PBE run on SnCSi2O8 (space group C2), under 2 GPa pressure (remark: doubtful) finished: directional harmonic mean hole mass ⟨1/mh*⟩⁻¹ = 3.369 mₑ
LDA run on rhombohedral potassium niobate (space group R3m), (0001) plane strained biaxially by +1% (remark: doubtful) finished: directional harmonic mean hole mass ⟨1/mh*⟩⁻¹ = 1.570 mₑ